{"formula": "InP(110) + 2.7 I/nm² (adsorbed on the bare surface)", "case": "reaction I(g) → I(surface), surface area of 1.47 nm² per cell", "xc": "RPBE//r2SCAN+rVV10", "remark": "r2SCAN+rVV10 missed its lab check on metals; a rebuilt layer, which a real surface needn't reach", "mean reaction energy between zero coverage and this coverage [eV]": -1.92}
{"formula": "hydroxylated α-Al2O3(1-102), with 4.1 terminal OH and 4.1 bridging OH per nm², after adsorbing 6.6 HF per nm²", "case": "reaction HF(g) → HF(surface, split or whole), surface area of 1.22 nm² per cell", "xc": "rev-vdW-DF2//r2SCAN+rVV10", "remark": "not checked against measurements; a rebuilt layer, which a real surface needn't reach; the starting surface has a lower form", "mean reaction energy between zero coverage and this coverage [eV]": -1.75, "average reaction energy from 4.9 per nm² to this coverage [eV]": -1.02}
{"formula": "Au(100) + 3.0 I/nm² (adsorbed on the bare surface)", "case": "reaction 1/2 I2(g) → I(surface), surface area of 1.34 nm² per cell", "xc": "r2SCAN+rVV10", "remark": "this method missed its lab check", "mean reaction energy between zero coverage and this coverage [eV]": -1.55, "average reaction energy from 0.7 per nm² to this coverage [eV]": -1.56}
{"formula": "fluorinated monoclinic HfO2(001) with a bridging F density of 7.6 nm⁻², after HF adsorption at 5.7 nm⁻²", "case": "reaction HF(g) → HF(surface, split or whole), surface area of 1.05 nm² per cell", "xc": "rev-vdW-DF2//r2SCAN+rVV10", "remark": "not checked against measurements; a rebuilt layer, which a real surface needn't reach; the starting surface has a lower form", "mean reaction energy between zero coverage and this coverage [eV]": -1.35, "average reaction energy from 3.8 per nm² to this coverage [eV]": -1.06}
{"formula": "ZrN(100) + 19.1 O/nm² (adsorbed on the bare surface)", "case": "reaction H2O(g) → O(surface) + H2(g), surface area of 0.84 nm² per cell", "xc": "rev-vdW-DF2//r2SCAN+rVV10", "remark": "not checked against measurements; a rebuilt layer, which a real surface needn't reach; the slab may be too thin", "mean reaction energy between zero coverage and this coverage [eV]": -0.98}
{"formula": "Nb(110) + 3.3 N/nm² (adsorbed on the bare surface)", "case": "reaction 1/2 N2(g) → N(surface), surface area of 0.92 nm² per cell", "xc": "RPBE//r2SCAN+rVV10", "remark": "r2SCAN+rVV10 missed its lab check", "mean reaction energy between zero coverage and this coverage [eV]": -2.25, "average reaction energy from 1.1 per nm² to this coverage [eV]": -2.20}
{"formula": "Ir(111)-O(2×2) at θ_O = 1/4 ML in fcc sites, after 7.9 nm⁻² of F adsorb", "case": "reaction F(g) → F(surface), surface area of 1.02 nm² per cell", "xc": "rev-vdW-DF2//r2SCAN+rVV10", "remark": "r2SCAN+rVV10 missed its lab check; a rebuilt layer, which a real surface needn't reach", "mean reaction energy between zero coverage and this coverage [eV]": -3.42}
{"formula": "Ge(100)-(2×1) with each dimer capped by two Cl, one per atom, plus 3.1 adsorbed O per nm²", "case": "reaction O(g) → O(surface), surface area of 1.28 nm² per cell", "xc": "rev-vdW-DF2//r2SCAN+rVV10", "remark": "r2SCAN+rVV10 missed its lab check on metals; a rebuilt layer, which a real surface needn't reach", "mean reaction energy between zero coverage and this coverage [eV]": -5.37}